DFT results

Formula	Space group	Functional	Mean interband ε2 from 800 to 2500 nm
Tm1 Zn12	I4/mmm, no. 139	r²SCAN	45